DFT results

Compound & Space group & Case & Method & Remark & Result \\
\hline
dicobalt hexacarbonyl tert-butylacetylene adsorbed on α-cristobalite SiO2(101) with 4.9 F per nm² & - & undissociated, 0.61 molecules/nm² & r²SCAN+rVV10 & - & deformation energy of the surface 0.01 eV; deformation energy of the adsorbate 0.03 eV; interaction energy of the deformed adsorbate and surface -0.77 eV; nonlocal dispersion term of the adsorption energy -0.53 eV \\
β-Ga2O3 & C2/m & Be on Ga's site next to Si on Ga's site, charge +1, spin 1/2, on the Ga site with 4 O at a mean 1.84 Å and the Ga site with 4 O at a mean 1.84 Å, about Cs symmetry, nucleus: Ga with 6 O at 1.90 to 2.06 Å, 2.06 Å from the atom with the most spin, mean of 2 alike & HSE & the isotropic part lacks core polarization & principal ⁶⁹Ga hyperfine value (smallest in size) -55.8 MHz; principal ⁶⁹Ga hyperfine value (middle in size) -55.8 MHz; principal ⁶⁹Ga hyperfine value (largest in size) -58.5 MHz \\
amorphous In-Zn-O with In:Zn = 5:1 & - & O atom (bonded to 2 In and 1 Zn; 3.48 Å from the defect) at interstitial H (charge -1; as H on metal; nearest metals In at 1.8 Å, In at 2.3 Å, In at 2.5 Å, In at 3.1 Å and In at 3.1 Å) & r²SCAN & such values missed their lab check; a learned potential made the glass; usually not the lowest form at this charge; includes a lasting rearrangement of the glass & quadrupole coupling C_Q of ¹⁷O 4.41 MHz; field-gradient asymmetry η 0.65 \\
CF adsorbed on silicon (100)-(2×1) with one OH and one H on every dimer, the OH groups lined up on the same side of the row & - & coverage 0.85 per nm², reacted: its C on 2 Si, inserted into a surface bond, and in the surface 1 Si-Si bond opened & ωB97M-V//r²SCAN+rVV10 & not checked against measurements; the surface is metastable, as it has a lower form; other products may be lower & reactive adsorption energy from the gas (negative if exothermic) -3.33 eV \\
a-SiO2/β-Ga2O3(-201) & - & Ga atom (bonded to 4 O at 1.78 to 2.08 Å; 4.5 Å from the defect's centre; 1.2 Å into the β-Ga2O3 from the interface) at interstitial H (charge +1; 0.3 Å into the β-Ga2O3 from the interface) in a stack & r²SCAN ΔSCF on HSE06 geometries & atoms' shifts narrowly missed their lab check; one small model of the interface; a lower structure may be missing & core-level Ga 2p binding-energy shift (relative to the same atom without the defect) 0.43 eV \\
amorphous indium-magnesium-zinc oxide with a cation ratio of In:Mg:Zn = 3:1:2 & - & - & HISS & a learned potential made the glass; larger cells give narrower gaps & calculated gap with tail states 2.98 eV \\
Al1 Rh1 & Pm-3m & interstitial P diffusion & r²SCAN + harmonic transition-state theory & not checked against measurements; the small cell strains the interstitial, raising its energy; the small cell strains the saddle, raising its energy; most of the impurity would be trapped at vacancies, so a measured diffusivity would be lower & log10 of the diffusivity in m²/s (100 °C) -14.8; log10 of the diffusivity in m²/s (400 °C) -11.3; log10 of the diffusivity in m²/s (800 °C) -9.6; activation energy of diffusion (Arrhenius slope at 400 °C) 0.59 eV; log10 of the diffusion prefactor D0 in m²/s (400 °C) -6.9 \\
amorphous 4:1:1 indium-gallium-zinc oxide & - & In atom (bonded to 5 O at 2.02 to 2.22 Å), pristine, quenched model 5 & r²SCAN with semicore states & such values missed their lab check, which had only other elements; a learned potential made the glass & quadrupole coupling C_Q of ¹¹⁵In 145 MHz \\
inward diffusion of N at the Si-terminated PtSi(011) surface & - & axes b < a < c, 1.3 N atoms/nm², from its most stable site on the surface to that up to 2.37 Å deep & BEEF-vdW on rescaled rev-vdW-DF2 geometries & not checked against measurements; metastable, as a structure with a displaced host atom lies lower; the saddle leads to a state with a displaced host atom; not the effective barrier, as the route passes a lower minimum that would trap the atom & energy of the saddle point relative to the starting site (without zero-point energy) 1.09 eV \\
a CuInP2S6-type monolayer of AgScP2S6 & - & relaxed from a polar start, dipole pointing up & DFT-LDA & not checked against measurements; it has no polar well & valence band maximum relative to the vacuum above -6.174 eV; conduction band minimum relative to the vacuum above -4.391 eV \\
amorphous In-Zn-O with In:Zn = 2:1 & - & O atom (bonded to 3 In and 1 Zn; to 2 In and 1 Zn without the defect; 3.00 Å from the defect) at an O vacancy holding one H (charge -1; as H on metal; the missing O was bonded to 3 In; nearest metals In at 1.9 Å, In at 2.0 Å, In at 2.7 Å, Zn at 3.0 Å and Zn at 3.1 Å) & r²SCAN & not checked against measurements; a learned potential made the glass; it may ionize in a larger cell; metals trap two of the electrons, and in HSE06 such forms are almost never as stable as charge +1; without the cell's charged background, about 0.2 eV higher per unit of positive charge; with the core hole its sign may differ & initial-state O 1s binding-energy shift (relative to its element's mean in the defect-free film) 0.06 eV; initial-state O 1s binding-energy shift (relative to the same atom without the defect) 0.15 eV \\
amorphous In-Ga-O with In:Ga = 1:2 & - & O atom (neighbours Ga at 1.92 Å (which has 5 O), In at 2.13 Å (6 O), In at 2.20 Å (5 O); 3.28 Å from the defect) at an O vacancy holding one H (charge -1; as H on metal; the missing O was bonded to 2 In and 2 Ga; nearest metals In at 1.8 Å, Ga at 2.0 Å, In at 2.1 Å, Ga at 2.5 Å and Ga at 3.7 Å) & HSE06 on r²SCAN geometries & such values missed their lab check; a learned potential made the glass; metals trap two of the electrons, and in HSE06 such forms are almost never as stable as charge +1 & quadrupole coupling C_Q of ¹⁷O 5.35 MHz; field-gradient asymmetry η 0.37 \\
aqueous cleavage of the Si-N bond of Si(NH2)F2-N(SiH3)2 (a cluster model of silicon nitride) by the HO2⁻ anion with its O-O bond intact & - & 3 additional explicit water molecules, 1 M etchant, associative mechanism & ωB97M-V/SMD//B3LYP-D4 & this method missed its lab check & electronic energy of the fourth intermediate relative to the separated reactants (adduct) -142.1 kJ/mol; electronic energy of the fifth transition state relative to the separated reactants (H transfer) -83.4 kJ/mol; electronic energy of the fifth intermediate relative to the separated reactants (adduct) -101.4 kJ/mol; electronic energy of the sixth transition state relative to the separated reactants (Si-N breaks) -80.3 kJ/mol; electronic energy of the product complex relative to the separated reactants -137.8 kJ/mol \\
NH-terminated TiN(111) (1 ML of NH on the sites of the next N layer) & - & surface N atom (bonded to 3 Ti, and to Ti of the adsorbate; 0.1 Å above the adsorbate-free surface's top heavy atom) beside the adsorbed product of the step N-TiCl3* + H → N-TiCl2* + HCl (earlier: TiCl4 binds at N-H and loses Cl as HCl), at a coverage of 1.08/nm² & RPBE ΔSCF on r²SCAN+rVV10 geometries & its lab check passed, but had no case like this; an idealized termination; the product may have lower forms & core-level N 1s binding energy (from the Fermi level, calibrated to one measured line) 396.35 eV; core-level N 1s binding-energy shift (relative to the substrate's own line) -0.86 eV \\
a-LaAlO3 & - & one N2 molecule, deepest energy well in a single cell, centered 2.5 Å from the closest atom of the undisturbed matrix, with a closest contact of 2.54 Å between N and O & r²SCAN+rVV10 & not checked against measurements; a learned potential made the glass & solution energy (from the free gas, negative if bound) 0.57 eV; zero-point correction to the solution energy 0.06 eV \\
Si-N bond breaking by aqueous NH4⁺/HF2⁻ etchant in the Si nitride model cluster Si(NH2)2(OH)-NH2 & - & reactants plus 3 explicit H2O, preformed etchant complex conc. 1 M, associative mechanism & ωB97M-V/SMD//B3LYP-D4 & this method missed its lab check & electronic energy of the reactant complex relative to the separated reactants -69.0 kJ/mol; electronic energy of the first transition state relative to the separated reactants (Si-F forms) -49.2 kJ/mol; electronic energy of the intermediate relative to the separated reactants (adduct) -112.9 kJ/mol; electronic energy of the second transition state relative to the separated reactants (Si-N breaks) -86.0 kJ/mol; electronic energy of the product complex relative to the separated reactants -175.8 kJ/mol \\
amorphous In-Ga-Zn oxide (In:Ga:Zn = 2:1:2) & - & Ga atom (bonded to 5 O; 2.49 Å from the defect) at interstitial H (charge +1; as a hydroxyl; nearest metals Ga at 2.5 Å, Ga at 2.5 Å, Zn at 2.6 Å, In at 2.7 Å and In at 2.7 Å) & r²SCAN & such values missed their lab check; a learned potential made the glass; includes a lasting rearrangement of the glass & quadrupole coupling C_Q of ⁷¹Ga -11.7 MHz; field-gradient asymmetry η 0.78 \\
ZB ZnO containing zirconium dopants on 4.17% of cation sites and compensating cation vacancies at a site fraction of 4.17% & - & zero stress, one Zn44Zr2O48 special quasirandom structure (SQS) & r²SCAN+rVV10 & the same calculation in HSE06 missed its lab check & calculated band gap (counting any defect levels) 1.00 eV \\
4H-SiC & P63mc & F on C's site next to vanadium (V, which isn't a vacancy) on Si's site, 4H polytype, charge +3, Cs symmetry & HSE06 at r²SCAN's lattice & - & bond length F-Si (the shortest at the defect) 1.823 Å \\
ring ligand loss from adsorbed Ni(cyclo[CCHCHCHCH])(NO) to give Ni(NO)* and cyclo[CCHCHCHCH]* on the Al termination of Ni2Al3(10-11) & - & - & RPBE//rev-vdW-DF2 & the surface itself rearranges; a lower path, on which other bonds change too, may exist; DFT didn't follow the whole path & activation barrier from the adsorbed reactant 1.52 eV \\
W(110) surface with a 1/2 ML (2×1) oxygen overlayer in threefold sites & - & surface W atom (bonded to 10 W, and to Cl and Hf of the adsorbate; 1.1 Å below the adsorbate-free surface's top heavy atom) beside the adsorbed product of the step HfCl4 → HfCl3* + Cl*, at a coverage of 0.88/nm² & PBEsol ΔSCF on r²SCAN+rVV10 geometries & its lab check passed, but had no case like this; the product may have lower forms & core-level W 4f7/2 binding energy (from the Fermi level, calibrated to one measured line) 31.27 eV; core-level W 4f7/2 binding-energy shift (relative to the substrate's own line) -0.12 eV \\
hydroxylated monoclinic HfO2(-111), with 2.3 terminal OH and 2.3 bridging OH per nm² & - & surface Hf atom (bonded to 6 O, and to Cl of the adsorbate; 1.6 Å below the adsorbate-free surface's top heavy atom; one of 2 alike) beside intact adsorbed NbCl5, coverage 0.76 per nm² & HSE06 ΔSCF on r²SCAN+rVV10 geometries & its lab check passed, but had no case like this; its calibration, in a metal, may not carry over; a bond of the surface opens; less sure for a transition metal in a compound & core-level Hf 4f7/2 binding energy (from the vacuum level of the adsorbate-free surface, calibrated to one measured line) 21.52 eV \\
Hf1 O4 Zr1 & Pc & N-on-O substitution neighboring a C-on-O substitution (NO–CO), polar orthorhombic phase, Hf and Zr in alternate (001) planes, charge 0, spin 1/2, on the O site with 2 Hf and 2 Zr at a mean 2.19 Å and the O site with 2 Hf and 2 Zr at a mean 2.19 Å, about C1 symmetry, nucleus: Hf with 6 O at 2.07 to 2.22 Å and 1 C at 2.38 Å, 2.38 Å from the atom with the most spin & HSE & the isotropic part lacks core polarization & isotropic ¹⁷⁷Hf hyperfine coupling a 65.7 MHz; axial ¹⁷⁷Hf hyperfine coupling b (A∥ = a + 2b) 5.35 MHz \\
interstitial O near the SiO2/4H-SiC interfaces on both polar faces & - & SiO2/4H-SiC interface 1 (Si face, (0001)), 7.2 Å into the 4H-SiC, bonded to 1 C and 2 Si for q = +2, to 4 Si for q = -2 & TASK & one site in one model; one charge is only metastable; its depth differs with its charge; the same calculation in HSE06 missed its lab check & transition level above valence band of 4H-SiC (+2/+1) -0.40 eV; transition level above valence band of 4H-SiC (+1/0) -0.15 eV \\